Computed values

compound & space group & case & experiment & theory & result \\
\hline
Ir3O5 & #31 & - & - & r²SCAN & density 12.46 g/cm^3; formation energy with respect to competing phases 50 meV atom⁻¹; cohesion energy 5.29 eV/atom; Fermi-level density of states 0.52 per eV per atom \\
C49 titanium disilicide & - & NM calculation & TiSi2 (C49, Cmcm): density = 3.9 g/cm³ & r²SCAN & density 4.07 g/cm^3; cohesion energy 5.22 eV/atom; Fermi-level density of states 0.24 per eV per atom \\